Relaxed structures from a DFT study of the aqueous equilibrium [Ru(C6H5N3)(H2O)5]³⁺ + C6H5N3 ⇌ [Ru(C6H5N3)2(H2O)4]³⁺ + H2O; ligand, in any protonation state: benzotriazole

They can include metastable forms and fragments. Learned potentials proposed many of the starting structures.

A dissolved species (12 C, 18 H, 6 N, 4 O and 1 Ru atoms, charge +3, doublet), relaxed in B3LYP-D4 in a continuum of water:
41
pbc="F F F"
Ru -0.65 -1.99 0.209
C -2.169 1.926 0.666
C -2.374 3.256 0.269
C -1.831 3.609 -0.957
C -1.115 2.678 -1.756
C -0.916 1.364 -1.362
C -1.461 0.994 -0.12
N -1.459 -0.184 0.605
N -2.105 -0.023 1.731
N -2.527 1.217 1.778
H -2.925 3.96 0.893
H -1.955 4.631 -1.322
H -0.708 3.012 -2.713
H -0.362 0.666 -1.986
C 2.836 0.13 -0.888
C 3.806 1.133 -0.736
C 3.655 1.954 0.371
C 2.584 1.785 1.29
C 1.629 0.792 1.137
C 1.771 -0.048 0.018
N 1.034 -1.111 -0.471
N 1.576 -1.568 -1.571
N 2.638 -0.843 -1.827
H 4.621 1.251 -1.449
H 4.376 2.755 0.545
H 2.513 2.462 2.143
H 0.814 0.681 1.849
O 0.176 -3.884 -0.156
O -1.495 -2 -1.664
O 0.141 -2.138 2.099
O -2.4 -2.931 0.88
H -3.064 1.533 2.59
H 3.202 -1.056 -2.653
H -0.261 -4.633 0.286
H 0.297 -4.14 -1.087
H -1.136 -1.428 -2.365
H -1.615 -2.885 -2.055
H 0.209 -1.347 2.662
H -0.25 -2.842 2.648
H -2.596 -2.868 1.832
H -2.503 -3.868 0.636

A dissolved species (12 C, 18 H, 6 N, 4 O and 1 Ru atoms, charge +3, doublet), relaxed in B3LYP-D4 in a continuum of water:
41
pbc="F F F"
Ru 0.722 -1.961 0.271
C -2.875 0.213 0.716
C -3.862 1.121 0.304
C -3.676 1.686 -0.947
C -2.555 1.36 -1.758
C -1.583 0.461 -1.349
C -1.761 -0.118 -0.08
N -1.019 -1.016 0.665
N -1.603 -1.242 1.814
N -2.698 -0.521 1.856
H -4.716 1.362 0.938
H -4.408 2.402 -1.325
H -2.458 1.837 -2.736
H -0.729 0.227 -1.982
C 2.144 1.806 -1
C 2.284 3.199 -0.911
C 1.662 3.799 0.173
C 0.931 3.044 1.129
C 0.796 1.667 1.038
C 1.422 1.048 -0.058
N 1.498 -0.263 -0.492
N 2.205 -0.336 -1.591
N 2.589 0.879 -1.901
H 2.849 3.766 -1.652
H 1.732 4.881 0.299
H 0.46 3.568 1.963
H 0.23 1.107 1.779
O 1.481 -1.501 2.124
O 0.02 -2.58 -1.555
O -0.069 -3.743 1.045
O 2.528 -2.971 -0.095
H 0.441 -4.555 0.874
H 0.495 -3.339 -1.94
H 2.751 -3.139 -1.028
H 1.651 -2.27 2.698
H 3.159 1.025 -2.737
H -3.297 -0.567 2.684
H 2.641 -3.817 0.373
H -0.127 -1.941 -2.274
H -0.302 -3.751 1.99
H 1.046 -0.827 2.677

A dissolved species (12 C, 18 H, 6 N, 4 O and 1 Ru atoms, charge +3, doublet), relaxed in B3LYP-D4 in a continuum of water:
41
pbc="F F F"
Ru 0.272 1.056 1.802
C -1.352 -2.558 0.32
C -2.124 -3.313 -0.576
C -2.814 -2.589 -1.535
C -2.746 -1.17 -1.602
C -1.986 -0.426 -0.715
C -1.279 -1.152 0.261
N -0.42 -0.775 1.274
N 0.007 -1.827 1.92
N -0.537 -2.888 1.366
H -2.169 -4.401 -0.516
H -3.43 -3.12 -2.264
H -3.313 -0.654 -2.379
H -1.943 0.661 -0.765
C 1.133 1.504 -2.299
C 1.575 1.052 -3.551
C 2.05 -0.25 -3.586
C 2.092 -1.066 -2.424
C 1.656 -0.614 -1.188
C 1.161 0.7 -1.142
N 0.634 1.481 -0.129
N 0.32 2.667 -0.587
N 0.605 2.689 -1.864
H 1.543 1.691 -4.433
H 2.408 -0.663 -4.532
H 2.482 -2.082 -2.509
H 1.704 -1.248 -0.305
O -0.116 0.64 3.8
O 1.055 2.933 2.369
O -1.583 1.941 1.672
O 2.161 0.28 1.987
H -0.322 -3.814 1.741
H 0.423 3.54 -2.402
H 0.3 -0.144 4.199
H -0.023 1.373 4.435
H 0.484 3.704 2.199
H 1.328 2.998 3.301
H -2.375 1.381 1.591
H -1.772 2.594 2.37
H 2.644 0.554 2.788
H 2.264 -0.686 1.908

A dissolved species (12 C, 18 H, 6 N, 4 O and 1 Ru atoms, charge +3, doublet), relaxed in B3LYP-D4 in a continuum of water:
41
pbc="F F F"
Ru 1.521 -1.436 0.291
C -0.62 0.393 -2.845
C -1.15 1.491 -3.539
C -0.821 2.739 -3.032
C 0.003 2.89 -1.885
C 0.53 1.803 -1.204
C 0.201 0.533 -1.708
N 0.502 -0.753 -1.301
N -0.066 -1.624 -2.098
N -0.727 -0.96 -3.012
H -1.783 1.361 -4.417
H -1.205 3.634 -3.526
H 0.229 3.897 -1.53
H 1.163 1.934 -0.329
C -0.989 1.159 2.467
C -2.231 1.715 2.809
C -3.33 1.177 2.16
C -3.203 0.127 1.21
C -1.975 -0.424 0.877
C -0.853 0.114 1.53
N 0.501 -0.148 1.452
N 1.164 0.645 2.257
N 0.294 1.418 2.862
H -2.314 2.522 3.537
H -4.325 1.568 2.38
H -4.105 -0.257 0.729
H -1.889 -1.23 0.151
O 3.037 -0.036 0.048
O 0.147 -3.005 0.492
O 2.499 -2.187 1.963
O 2.621 -2.721 -0.933
H -1.236 -1.474 -3.736
H 0.625 2.106 3.542
H 2.958 0.768 0.594
H 3.92 -0.401 0.239
H -0.393 -2.986 1.303
H -0.486 -3.079 -0.247
H 2.767 -3.122 1.936
H 3.251 -1.677 2.315
H 2.225 -3.588 -1.131
H 3.545 -2.884 -0.671

A dissolved species with 12 outer waters (12 C, 42 H, 6 N, 16 O and 1 Ru atoms, charge +3, doublet), relaxed in B3LYP-D4 in a continuum of water:
77
pbc="F F F"
Ru 0.79 0.015 0.251
C -1.211 1.672 -3.082
C -1.74 2.747 -3.815
C -1.414 4.013 -3.355
C -0.591 4.212 -2.212
C -0.067 3.152 -1.491
C -0.393 1.862 -1.949
N -0.097 0.599 -1.479
N -0.654 -0.3 -2.235
N -1.319 0.315 -3.192
H -2.37 2.587 -4.69
H -1.798 4.888 -3.884
H -0.369 5.234 -1.897
H 0.565 3.304 -0.618
C -1.826 2.765 2.108
C -3.075 3.388 2.269
C -4.101 2.9 1.476
C -3.9 1.829 0.563
C -2.668 1.213 0.409
C -1.617 1.708 1.202
N -0.282 1.375 1.312
N 0.297 2.137 2.205
N -0.602 2.967 2.682
H -3.219 4.205 2.976
H -5.096 3.345 1.554
H -4.746 1.482 -0.034
H -2.528 0.386 -0.283
O 2.282 1.368 -0.003
O -0.685 -1.324 0.549
O 1.703 -0.632 2.074
O 1.912 -1.362 -0.831
H -1.88 -0.285 -3.816
H -0.323 3.668 3.413
H 2.822 1.515 0.821
H 2.943 1.144 -0.735
H -0.768 -1.683 1.473
H -1.146 -1.889 -0.142
H 1.03 -1.099 2.633
H 2.424 -1.284 1.879
H 1.426 -2.104 -1.299
H 2.618 -1.778 -0.271
O 0.673 -3.359 -2.046
H -0.252 -3.329 -1.685
H 1.037 -4.218 -1.784
O -0.148 -4.461 3.952
H 0.761 -4.673 4.217
H -0.357 -5.109 3.26
O -2.483 -2.112 -3.857
H -3.25 -2.455 -4.339
H -1.689 -2.543 -4.266
O 3.686 1.381 2.265
H 3.039 0.769 2.667
H 3.763 2.137 2.867
O 0.073 4.821 4.592
H 0.792 5.418 4.327
H 0.371 4.434 5.431
O -1.852 -2.897 -1.209
H -2.444 -3.62 -0.888
H -2.205 -2.587 -2.075
O 3.697 -2.108 1.014
H 4.471 -1.497 0.923
H 4.045 -2.986 1.228
O -0.125 -3.204 -4.701
H 0.28 -3.264 -3.805
H 0.419 -2.563 -5.184
O 4.165 0.67 -1.669
H 4.757 0.379 -0.935
H 3.838 -0.156 -2.061
O -0.434 -1.906 3.11
H -1.024 -1.461 3.738
H -0.335 -2.841 3.429
O 5.438 -0.057 0.681
H 4.998 0.538 1.33
H 6.384 -0.041 0.891
O -3.487 -4.898 -0.312
H -3.037 -5.749 -0.191
H -3.889 -4.71 0.551
